First-principles data

Within G₀W₀@HSE06 with spin-orbit coupling, Bi$_{2}$Sn$_{2}$SrAs$_{2}$ (space group #166) (start: HSE06) is found to have a classification margin from one-shot GW of 0.06 eV, an E$_{inv}$ (G0W0, negative for inverted bands) of -0.59 eV and a lasting inversion energy from one-shot GW of -0.06 eV.
Within G₀W₀@HSE06 with spin-orbit coupling, gray As (space group R-3m) (start: HSE06) is found to have a classification margin from one-shot GW of 0.50 eV, an E$_{inv}$ (G0W0, negative for inverted bands) of -2.09 eV and a lasting inversion energy from one-shot GW of -0.50 eV.
Mg2Ge2Te3 (space group R-3m) (start: HSE06) was studied in G₀W₀@HSE06 with spin-orbit coupling, where its classification margin from one-shot GW equals 0.33 eV.
Within G₀W₀@HSE06 with spin-orbit coupling, Bi$_{2}$Cd$_{2}$Na$_{4}$O (space group #139) (start: HSE06) is found to have a classification margin from one-shot GW of 0.26 eV, an E$_{inv}$ (G0W0, negative for inverted bands) of -0.26 eV and a lasting inversion energy from one-shot GW of 0.00 eV.
Within G₀W₀@HSE06 with spin-orbit coupling, BiPtY (space group #216) (start: HSE06) is found to have a classification margin from one-shot GW of 0.95 eV, an E$_{inv}$ (G0W0, negative for inverted bands) of -0.95 eV and a lasting inversion energy from one-shot GW of 0.00 eV.
Within G₀W₀@HSE06 with spin-orbit coupling, BiHg4GaS4 (space group F-43m) (start: HSE06) is found to have a classification margin from one-shot GW of 0.12 eV, an E$_{inv}$ (G0W0, negative for inverted bands) of -0.12 eV and a lasting inversion energy from one-shot GW of -0.12 eV.
La$_{2}$GeS (space group #123) (start: HSE06) was studied in G₀W₀@HSE06 with spin-orbit coupling, where its classification margin from one-shot GW equals 0.18 eV, its E$_{inv}$ (G0W0, negative for inverted bands) equals -4.38 eV and its lasting inversion energy from one-shot GW equals 0.00 eV.
SnGe (space group #58) (start: HSE06) was studied in G₀W₀@HSE06 with spin-orbit coupling, where its classification margin from one-shot GW equals 0.02 eV, its E$_{inv}$ (G0W0, negative for inverted bands) equals -0.02 eV and its lasting inversion energy from one-shot GW equals -0.02 eV.
Within G₀W₀@HSE06 with spin-orbit coupling, Bi$_{4}$HgMg$_{3}$Sr$_{2}$ (space group #12) (start: HSE06) is found to have a classification margin from one-shot GW of 0.03 eV, an E$_{inv}$ (G0W0, negative for inverted bands) of -0.03 eV and a lasting inversion energy from one-shot GW of -0.03 eV.
BiGeTe$_{3}$ (space group #162) (start: HSE06) was studied in G₀W₀@HSE06 with spin-orbit coupling, where its classification margin from one-shot GW equals 0.24 eV and its E$_{inv}$ (G0W0, negative for inverted bands) equals 0.24 eV.
Bi$_{4}$Cd$_{2}$Mg$_{3}$Ba (space group #164) (start: HSE06) was studied in G₀W₀@HSE06 with spin-orbit coupling, where its classification margin from one-shot GW equals 0.09 eV, its E$_{inv}$ (G0W0, negative for inverted bands) equals -0.41 eV and its lasting inversion energy from one-shot GW equals 0.00 eV.
WC-type TaAs (start: r²SCAN) was studied in G0W0's levels and their symmetry (from r²SCAN, with HSE06's spin-orbit coupling), where its classification margin from one-shot GW equals 0.61 eV.
Within G₀W₀@HSE06 with spin-orbit coupling, Bi$_{4}$In$_{3}$HgLi (space group #215) (start: HSE06) is found to have a classification margin from one-shot GW of 2.18 eV, an E$_{inv}$ (G0W0, negative for inverted bands) of -2.18 eV and a lasting inversion energy from one-shot GW of -2.18 eV.
Within G₀W₀@HSE06 with spin-orbit coupling, BaSrAu2As2 (space group Pnnm) (start: HSE06) is found to have a classification margin from one-shot GW of 0.73 eV, an E$_{inv}$ (G0W0, negative for inverted bands) of -0.81 eV and a lasting inversion energy from one-shot GW of -0.73 eV.
LiIn$_{4}$GeBi$_{3}$ (space group #215) (start: HSE06) was studied in G₀W₀@HSE06 with spin-orbit coupling, where its classification margin from one-shot GW equals 1.47 eV, its E$_{inv}$ (G0W0, negative for inverted bands) equals -1.47 eV and its lasting inversion energy from one-shot GW equals -1.47 eV.
Sb$_{4}$Se$_{3}$ (space group #166) (start: HSE06) was studied in G₀W₀@HSE06 with spin-orbit coupling, where its classification margin from one-shot GW equals 0.88 eV, its E$_{inv}$ (G0W0, negative for inverted bands) equals -1.17 eV and its lasting inversion energy from one-shot GW equals -0.88 eV.